| Compound | Symmetry | Case | Functional | Remark | Result |
|---|---|---|---|---|---|
| PtWTi2 | Fm-3m | with the lattice vectors of Ti2WCu | r2SCAN | doubtful | mean Fermi velocity 3.616 10⁵ m/s |
| InPdCa2 | P4/mmm | - | HSE06 | - | formation energy -0.6 eV/atom |
| SrMgPO4F | C2/c | - | r2SCAN | - | mean electron effective mass 0.46 m_e |
| InNi2Nb | P4/mmm | - | PBEsol+DMFT | - | largest lasting moment of a d shell in the paramagnet 0.170 μB; largest instantaneous moment of a d shell 1.753 μB; mass enhancement of the quasiparticles 1.284 |
| Ag2BC2 | I4/mmm | - | MS-B86bl | - | density of states within about 0.2 eV of the Fermi level 0.334 states/eV per atom |
| ordered Sn0.25Si0.25Ge0.5 | R3m | - | HSE06 | doubtful | calculated band gap 0.2 eV |
| ordered Mg0.25Cd0.25Zn0.5Te | Cm | - | r2SCAN | - | volume 31 Å³/atom |
| InZnAgZr | Cmm2 | - | HSE06 | - | density of states within about 0.4 eV of the Fermi level 0.377 states/eV per atom |
| InSc2O | R-3m | - | HSE06 | - | elastic constant C13 57.15 GPa; elastic constant C33 213.4 GPa; elastic constant C44 73.50 GPa; Poisson's ratio (Hill average) 0.218; longitudinal speed of sound in a polycrystal 6.161 km/s; transverse speed of sound in a polycrystal 3.699 km/s |
| ordered In0.75Ga0.25Sb | I-42m | - | LDA | - | volume 32 Å³/atom |
| NiSi2 | Fm-3m | -1% biaxial strain in the (001) plane | MACE-MPA-0 (machine-learned potential) | - | energy relative to the unstrained cell 1.608 meV/atom; mean in-plane stress, positive in tension -1.924 GPa |
| Zn3Be3Se5Te | P3m1 | - | HSE06 | - | formation energy -0.8 eV/atom |